Simulation summary

According to r2SCAN+rVV10 shifted to the HSE06 gap, Ba6As2NBr3 [C2/m] has a RI (λ = 589 nm, ⊥ ab plane) of 2.59, a refractive index along the b axis at 589 nm of 2.76 and a refractive index at 589 nm for light polarized along a of 2.81. According to r2SCAN + spin-orbit coupling, Ag₃SbS₄ [I4̄2m, #121] has a spin-orbit split-off energy of 0.071 eV, a spin splitting of the valence band of 0.00 meV and a spin splitting of the conduction band of 0.00 meV. According to r2SCAN, NiPd₄Cu [P4/mmm, #123] has a distance between the nearest nickel and palladium atoms of 2.57 Å and a distance between the nearest palladium and copper atoms of 2.61 Å. According to r2SCAN+rVV10, Ba₂Ag₂SbAs [P6̄m2, #187] has a first-order pressure coefficient of the electronic gap of 64.8 meV/GPa, a calculated volumetric deformation potential of the energy gap of -3.04 eV, a calculated volume deformation potential of the minimum direct band gap of -3.04 eV and a bulk modulus −V(∂P/∂V) of 46.9 GPa. At the r2SCAN+rVV10 level, TlAgCu₂Br₄ [I222, #23] shows an electron effective mass along a of 0.40 m₀, an effective mass of electrons along the crystallographic b axis of 1.0 m₀ and an electron effective mass along the c axis of 1.1 m₀. According to r2SCAN, BaGa₂GeS₆ [P1, #1] has an energy separation ΔE to the next valence band of 0.11 eV. According to r2SCAN+rVV10, C23H13Cl2NO [P-1] has a hole effective mass at 12° from the b axis of 6.8 m₀ and a mh* at 15° from [101] of 21 m₀. At the r2SCAN level, HfTe₃O₈ [Ia3̄, #206] shows a me* of 1.10 m₀. According to r2SCAN, K₂Hf₃OF₁₂ [R3̄m, #166] has a principal EFG component Vzz at the Hf site of -18.2 ×10²¹ V/m², a quadrupole asymmetry parameter for hafnium of 0.62, a magnitude of the Hf quadrupole coupling constant of 1480 MHz, a max. NQR freq. (Hf) of 304 MHz, a principal EFG component Vzz at the O site of -0.147 ×10²¹ V/m² and a quadrupole asymmetry parameter for oxygen of 0.00. According to r2SCAN, CeCm4O10 [I4/mmm] has a small-sphere absorption in water over the 400–700 nm range of 10 μm²/μm³ and a small-sphere absorption in water over the 700–1350 nm range of 12 μm²/μm³. At the r2SCAN level, Ca₂Ag₅F₁₂ [P1̄, #2] shows an average Bader volume per Ag atom of 17.2 Å3, an average Bader volume per Ca atom of 11.2 Å3 and an average Bader volume per F atom of 13.5 Å3. At the r2SCAN level, Zr₂MnRu [P4/mmm, #123] shows a width of the hyperbolic region of 0.00 eV and a mean interband ε″ (800–2500 nm) of 49. At the r2SCAN level, Y2Ni2Si [Immm] shows a shear modulus of 40.7 GPa, an elastic modulus (E) of 108 GPa, a Poisson's ratio of 0.33, a volumetric mass density of 6.04 g cm⁻³, a bulk modulus −V(∂P/∂V) of 102 GPa and a universal anisotropy index A^U of 0.98. At the r2SCAN + spin-orbit coupling level, AlSiSe [R3̄m, #166] shows a spin splitting of the valence band of 0.00 meV, a valence-band spin-splitting coefficient α of 0.00 eV Å, a spin splitting of the conduction band of 0.00 meV and a spin-splitting parameter α of the conduction band of 0.00 eV Å. At the r2SCAN level, LaNiAuAl₂ [P4/nmm, #129] shows a magnitude of the Ni quadrupole coupling constant of 7.24 MHz and a max. NQR freq. (Ni) of 3.62 MHz. At the r2SCAN level, Fe2Pd9Au [P4/mmm] shows a free-carrier plasma frequency of 4.83 eV, an RMS Fermi velocity of 4.50 ×10⁵ m/s, a ρλ of 12.5 ×10⁻¹⁶ Ω m², a ħω_p,min of 4.46 eV, a highest plasma frequency ωp in any direction of 5.00 eV and a resistivity–mean free path product along the best axis of 11.0 ×10⁻¹⁶ Ω m². According to r2SCAN+U shifted to the HSE06 gap, BaUMoO₆ [C2/c, #15] has a n(589 nm) at 9° from c of 1.99, a refractive index along the b axis at 589 nm of 2.33 and an index of refraction at 589 nm approximately perpendicular to the bc-plane of 2.46. At the r2SCAN level, Y₂Ir₅Zn₅ [Pmmm, #47] shows an unscreened Drude plasma frequency ħω_p of 4.41 eV, a minimum Drude plasma frequency over polarization directions of 2.81 eV, a position of the lowest plasmon resonance of 14.66 eV, a plasmonic FOM (−Re ε/Im ε) at 633 nm of 0.41, a solar absorptance αs (opaque) of 36 % and a visible transmittance T_vis at a film thickness of 10 nm of 26 %. At the r2SCAN+U level, Tl₄VF₇ [C2/m, #12] shows an E_hull of 17 meV/atom, a volumetric mass density of 7.14 g cm⁻³ and a ΔEf with SOC of -2.296 eV per atom. According to r2SCAN, Fe₃Rh₄Ir₂ [C2/m, #12] has a net magnetization of 0.00 Bohr magnetons per atom. At the r2SCAN shifted to the HSE06 gap level, Lu₆IrO₁₂ [R3̄, #148] shows a real part of the refractive index at 589 nm with the electric field perpendicular to c of 3.14 and a RI at 589 nm (along c) of 3.48. At the r2SCAN level, Zr2NiZn16 [R3m] shows a 4d orbital population per Zr atom (occupied states) of 3.8, a centroid of the occupied Zr 4d PDOS (EF = 0) of -1.86 eV, a 3d orbital population per Ni atom (occupied states) of 9.1, a centroid of the occupied Ni 3d PDOS (EF = 0) of -1.57 eV, a 3d orbital population per Zn atom (occupied states) of 10 and a centroid of the occupied Zn 3d PDOS (EF = 0) of -7.85 eV. At the r2SCAN level, NdOsH₅ [Cmcm, #63] shows a me* of 0.74 m₀. At the r2SCAN+rVV10 level, Cu₂FeInTe₄ [I4̄, #82] shows a volume of 27.9 Å³ per atom.